Computed values

compound  symmetry  system  functional  remark  result
GaN (gallium nitride)  -  Ta_i center, μ_tot(q = +5) = 0 μB, μ_tot(q = +4) = 1 μB  DD-r2SCAN  the same atoms are lower as another defect; an unsure charge correction; such barriers missed their lab check, and real ones can be far lower  Marcus activation energy for electron capture by the defect in charge state +5 1.39 eV; classical hole trapping barrier from configuration-coordinate potential energy curves, defect charge +4 before capture 0.00 eV; Marcus hole-capture barrier, q = +4 0.00 eV
β-silicon nitride  No. 176  Si_N–Al_Si complex, N site in a shell of 3 Si, mean radius 1.73 Å, charge states +2 and +1 with net moments of 0 μB and 1 μB respectively  HISS  it has rearranged away from the named sites; one charge is never the lowest (negative U); such barriers missed their lab check, and real ones can be far lower  Marcus activation energy for electron capture by the defect in charge state +2 0.93 eV; classical hole trapping barrier from configuration-coordinate potential energy curves, defect charge +1 before capture 0.04 eV; Marcus hole-capture barrier, q = +1 0.02 eV
Si (silicon)  -  N_i–C_Si complex, μ_tot(q = +1) = 0 μB, μ_tot(q = 0) = 1 μB  DD-r2SCAN  other motions may carry the capture; the carrier changes its orbital on the way; such barriers missed their lab check, and real ones can be far lower  Marcus activation energy for electron capture by the defect in charge state +1 0.40 eV
α-aluminum oxide  No. 167  C_O center, μ_tot(q = +3) = 1 μB, μ_tot(q = +2) = 0 μB  DFT (r2SCAN)  it has rearranged away from the named sites; such barriers missed their lab check, and real ones can be far lower  Marcus activation energy for electron capture by the defect in charge state +3 2.29 eV; classical hole trapping barrier from configuration-coordinate potential energy curves, defect charge +2 before capture 0.00 eV; Marcus hole-capture barrier, q = +2 0.00 eV